Calculated properties

Within r2SCAN meta-GGA, the (11-1) face of Cu2Al2TeS3 (space group C2) (terminated by Cu over 2 S, from the bulk band edges) is found to have an electron affinity of 4.01 eV.
The (10-10) surface of LaCuO2 (space group P63/mmc) (ending in CuO2 over 2 La, from the bulk band edges) was studied in HSE06 hybrid DFT, where its electron affinity equals 1.87 eV.